{"formula": "cubic GaP", "case": "pressure: 1 GPa", "xc": "PBEsol on HSE06 bands + SOC", "electron mobility at 300 K (mean over directions) [cm²/(V s)]": 284.4, "hole mobility at 300 K (mean over directions) [cm²/(V s)]": 245.2, "experiment": "GaP (F-43m) at ambient pressure: electron mobility = 150 cm²/(V s) (298 K), hole mobility = 150 cm²/(V s) (298 K)"}
{"formula": "HgO2Pb", "sg": "#166", "xc": "PBEsol", "calculated smallest direct gap [eV]": 1.640}
{"formula": "NaPCO", "sg": "R3m", "xc": "r²SCAN", "remark": "doubtful", "volume [Å³ per atom]": 20.2}
{"formula": "D022 Al3Ta", "sg": "#139", "case": "(110) biaxial strain, ε = -1.2%", "xc": "EAM (force field)", "energy relative to the unstrained cell [meV/atom]": 3.213, "mean in-plane stress, positive in tension [GPa]": -2.585}
{"formula": "Al2MgO4 spinel", "case": "(001) biaxial strain, ε = -1.5%", "xc": "LDA", "remark": "doubtful", "hole mass (harmonic mean over directions) [m_e]": 2.029}
{"formula": "Ba", "sg": "#229", "xc": "LDA", "density of states within about 0.2 eV of the Fermi level [states/eV per atom]": 0.971, "mean Fermi velocity [10⁵ m/s]": 4.602, "Drude plasma energy (mean over directions) [eV]": 3.536, "resistivity times mean free path, ρλ (mean over directions) [10⁻¹⁶ Ω m²]": 20.42}
{"formula": "H3La", "sg": "#225", "xc": "PET-OMat-S (machine-learned potential)", "formation energy [eV per atom]": -0.61}
{"formula": "hcp Re", "case": "(10-10) biaxial strain, ε = -3%", "xc": "PBEsol", "resistivity at 300 K [μΩ cm]": 14.4, "experiment": "unstrained Re (hcp, P63/mmc): resistivity = 19 μΩ cm (293 K)"}